Computed values

Compound  Symmetry  Theory  Magnetic moment per atom [μ_B/atom]
FLuO  P4/nmm  DFT-r2SCAN  0.00